Simulation summary

low-density amorphous InGaZnO₄ (5.53 g/cm³), 9 O atoms (those within 4 Å of the defect) at an O vacancy holding one H (charge +1; as H on metal; the missing O was bonded to 1 In and 2 Ga; nearest metals Ga at 1.8 Å, Ga at 1.8 Å, In at 2.2 Å, Zn at 3.4 Å and In at 3.4 Å) | DFT-r2SCAN (remark: not checked against measurements; a learned potential made the glass; without the cell's charged background, about 0.2 eV higher per unit of positive charge) | initial-state ⟨E_B(defect) − E_B(no defect)⟩ for the O 1s level of the same atoms: 0.23 eV